Computed values

Within r²SCAN, K$_{3}$GaO$_{3}$ (space group No. 12) is found to have an electronic dielectric constant of 2.76, a phonon contribution to the static permittivity of 5.42, a n of 1.66, a n$_{max}$ − n$_{min}$ of 0.067, a sub-bandgap reflectance of 0.062 and an electronic polarizability of 10.9 Å³ per formula unit.

AgAl$_{5}$S$_{8}$ (space group No. 216) was studied in r²SCAN, where its electronic dielectric constant equals 5.95, its phonon contribution to the static permittivity equals 4.92, its n equals 2.44, its n$_{max}$ − n$_{min}$ equals 0.000, its sub-bandgap reflectance equals 0.175 and its electronic polarizability equals 38.5 Å³ per formula unit.

Sc$_{2}$TiO$_{5}$ (space group No. 36) was studied in HSE06, where its electronic dielectric constant equals 4.04, its n equals 2.01, its n$_{max}$ − n$_{min}$ equals 0.034, its sub-bandgap reflectance equals 0.112 and its electronic polarizability equals 12.0 Å³ per formula unit.

P4ON6 (space group Pnnm) was studied in HSE06, where its electronic dielectric constant equals 3.29, its n equals 1.81, its n$_{max}$ − n$_{min}$ equals 0.126, its sub-bandgap reflectance equals 0.084 and its electronic polarizability equals 14.8 Å³ per formula unit.

calcite-type gallium borate was studied in r²SCAN, where its electronic dielectric constant equals 3.46, its phonon contribution to the static permittivity equals 6.45, its n equals 1.86, its n$_{max}$ − n$_{min}$ equals 0.092, its sub-bandgap reflectance equals 0.090 and its electronic polarizability equals 4.60 Å³ per formula unit.

Within r²SCAN+U and HSE06, Li$_{2}$NiMn$_{2}$O$_{6}$ (space group No. 64) (remark: has imaginary modes) is found to have an electronic dielectric constant of 4.82, a n of 2.19, a n$_{max}$ − n$_{min}$ of 0.671, a sub-bandgap reflectance of 0.140, an electronic polarizability of 14.5 Å³ per formula unit and a max. polar LO freq. of 710 cm⁻¹.

HfSnS$_{4}$ (space group No. 10) was studied in r²SCAN and r²SCAN+rVV10, where its electronic dielectric constant equals 7.51, its phonon contribution to the static permittivity equals 16.4, its n equals 2.74, its n$_{max}$ − n$_{min}$ equals 0.767, its sub-bandgap reflectance equals 0.216 and its electronic polarizability equals 22.5 Å³ per formula unit.

VW$_{2}$Se$_{2}$S$_{4}$ (space group No. 156) was studied in r²SCAN+U+rVV10 and HSE06, where its electronic dielectric constant equals 11.7, its phonon contribution to the static permittivity equals 0.03, its n equals 3.42, its n$_{max}$ − n$_{min}$ equals 1.648, its sub-bandgap reflectance equals 0.300 and its electronic polarizability equals 32.6 Å³ per formula unit.

InMo$_{4}$S$_{8}$ (space group No. 216) was studied in r²SCAN and PBEsol+U, where its electronic dielectric constant equals 10.6, its phonon contribution to the static permittivity equals 0.96, its n equals 3.26, its n$_{max}$ − n$_{min}$ equals 0.000, its sub-bandgap reflectance equals 0.282 and its electronic polarizability equals 44.7 Å³ per formula unit.

Within r²SCAN and r²SCAN+rVV10, Cl3RbSr (space group Pnma) is found to have an electronic dielectric constant of 2.46, a phonon contribution to the static permittivity of 4.07, a n of 1.57, a n$_{max}$ − n$_{min}$ of 0.007, a sub-bandgap reflectance of 0.049 and an electronic polarizability of 12.7 Å³ per formula unit.

CoPd$_{2}$F$_{9}$ (space group No. 5) was studied in HSE06, where its electronic dielectric constant equals 9.55, its n equals 3.09, its n$_{max}$ − n$_{min}$ equals 2.181, its sub-bandgap reflectance equals 0.261 and its electronic polarizability equals 26.5 Å³ per formula unit.

BaMn$_{2}$O(PO$_{4}$)$_{2}$ (space group No. 5) was studied in HSE06, where its electronic dielectric constant equals 3.17, its n equals 1.78, its n$_{max}$ − n$_{min}$ equals 0.147, its sub-bandgap reflectance equals 0.079 and its electronic polarizability equals 18.7 Å³ per formula unit.